compound  symmetry  case  theory  remark  result
amorphous In-Ga-Zn oxide (In:Ga:Zn = 4:1:1)  -  In atom (bonded to 6 O; 3.05 Å from the defect) at interstitial H (charge -1; as H on metal; nearest metals In at 1.8 Å, Zn at 2.1 Å, In at 2.6 Å, Zn at 2.8 Å and In at 3.0 Å)  DFT-r2SCAN  such values missed their lab check, which had only other elements; a learned potential made the glass; usually not the lowest form at this charge  QCC C_Q for In-115 -163 MHz; ηQ 0.70
α-alumina  #167  nitrogen interstitial defect, charge +2, spin 1/2, about C1 symmetry, nucleus: N with 2 O at 1.33 to 1.37 Å and 1 Al at 1.92 Å, part of the defect and with the most spin  DD-PBE0 on HSE06 geometries  a lower, rearranged state exists  isotropic ¹⁴N hfcc 57.7 MHz; ¹⁴N anisotropic hyperfine constant b (A∥ = a + 2b) 45.0 MHz; quadrupolar coupling constant CQ for nitrogen-14 5.27 MHz; ∫(ρ↑ − ρ↓) dV over the atom's Voronoi cell 0.699 electrons